With PBEsol, we obtain for AuYMg2 (space group F-43m, no. 216) a density of states within about 0.4 eV of the Fermi level of 0.521 states/eV per atom.
With r2SCAN, we obtain for Sn3Pd12Cr (space group P4/mmm, no. 123) a density of states within about 0.4 eV of the Fermi level of 0.632 states/eV per atom, a spin polarisation near the Fermi level of 30.48 % and a largest spin moment on one atom of 3.504 μB.
With OFR2, we obtain for S substituting for O in Ca6In2O (space group Fm-3m) (1 in 4) (remark: doubtful) a density of states within about 0.4 eV of the Fermi level of 0.693 states/eV per atom.
With r2SCAN, we obtain for RhAg5Ir8 (space group Amm2, no. 38) a density of states within about 0.4 eV of the Fermi level of 0.846 states/eV per atom and an energy of mixing from Ir4Rh3 and Ir4Ag3 in the I4/mmm structure of 66.76 meV/atom.